Calculated properties

- Ti4ZnInN2 (P-6m2): r2SCAN resistivity from phonons at 300 K (in the basal plane) 65.88 μΩ cm, resistivity from phonons at 300 K (along c) 137.3 μΩ cm, electron-phonon coupling constant λ 0.751, electrons' mean free path at 300 K 4.010 nm
- Ti6Al3C2N (Cm): r2SCAN lattice constant a 5.240 Å, lattice constant b 9.080 Å, lattice constant c 7.073 Å, density 4.136 g/cm³, mean distance to the nearest neighbour 2.275 Å, β of the conventional cell 104.3 °
- Y4Te3SeS3 (C2): LDA (remark: doubtful) hole mass (harmonic mean over directions) 0.466 m_e
- Sn3Ge5 (Pmm2): HSE06 density of states within about 0.2 eV of the Fermi level 0.027 states/eV per atom
- YCrF6 (Fm-3m), in the YTiF6 lattice: r2SCAN largest spin moment on one atom 2.574 μB
- Nb3Mo2WB6 (C2): HSE06 calculated band gap 0.00 eV
- Sc5InN6 (P2/m): vdW-DF2 (remark: doubtful: it includes the strain energy of another functional's geometry) energy of formation -1.56 eV/atom
- YPO2S (P3m1): MACE-MPA-0+D3(BJ) (machine-learned potential) (remark: doubtful: it relaxed to a cell whose proportions differ from the given one's by over 8%) energy of formation -1.88 eV/atom
- Y4Lu2WO12 (P-1): r2SCAN highest zone-centre vibration of the computed cell 800.5 cm⁻¹, energy of mixing from Y6WO12 and Lu6WO12 in the R-3 structure 0.517 meV/atom
- SmYO2Br2 (Imma), under biaxial strain of +1% in the (001) plane: MACE-MPA-0+D3(BJ) (machine-learned potential) energy relative to the unstrained cell 1.663 meV/atom, mean in-plane stress, positive in tension 1.211 GPa
- SiGe3C6 (Cm): PBEsol (remark: doubtful: the gap is so narrow that the bands may be inverted) mean electron mass 0.50 m_e
- HfSn2O6 (P-31m), +1.2% uniaxial strain along [0001]: LDA volume 12.0 Å³/atom